Simulation summary

With HSE06 hybrid DFT, we obtain for Zr$_{2}$N$_{2}$Se (P6$_{3}$/mmc) (at 12 GPa) a lowest zone-center optical phonon frequency (negative if imaginary) of 87.05 cm⁻¹.
With PET-OMAD-S (machine-learned potential), we obtain for ZrGaTl$_{2}$ (I4/mmm) a lowest zone-center optical phonon frequency (negative if imaginary) of 44.79 cm⁻¹.
Calculations on Ca2SSe (R-3m) (-0.75% biaxial strain in the (0001) plane) with DFT (PBEsol) yield a lowest zone-center optical phonon frequency (negative if imaginary) of 151.0 cm⁻¹, a mean high-frequency relative permittivity of 5.576, a direction-averaged lattice contribution to the thermal conductivity at 300 K of 10.56 W/(m·K), a κ$_{lat}$ ⊥ c at 300 K of 10.66 W/(m·K), a lattice contribution to the c-axis thermal conductivity at 300 K of 10.36 W/(m·K) and an average lattice thermal conductivity of the isotopically pure crystal at 300 K of 11.22 W/(m·K).
With PET-OMAD-S (machine-learned potential), we obtain for Ga$_{2}$Al$_{2}$N$_{3}$Sb (C2) a lowest zone-center optical phonon frequency (negative if imaginary) of 118.4 cm⁻¹.
With PET-MAD-S 1.6 (machine-learned potential), we obtain for Ru$_{5}$Pt (P-62m) a lowest zone-center optical phonon frequency (negative if imaginary) of 138.3 cm⁻¹.
With r2SCAN meta-GGA, we obtain for Pb2MgSSe2 (Imm2) a lowest zone-center optical phonon frequency (negative if imaginary) of -32.75 cm⁻¹.
With r2SCAN meta-GGA, we obtain for YGaCO (R-3m) (uniaxial [1-100] strain of -1.5%) a lowest zone-center optical phonon frequency (negative if imaginary) of 91.39 cm⁻¹, a mean high-frequency relative permittivity of 7.492 and a polarization-averaged long-wavelength refractive index of 2.737.
With HISS, we obtain for TaRuNi$_{4}$ (F-43m) (remark: doubtful: the run may have ended in a false, metastable or unconverged electronic or spin state) a lowest zone-center optical phonon frequency (negative if imaginary) of -194.4 cm⁻¹.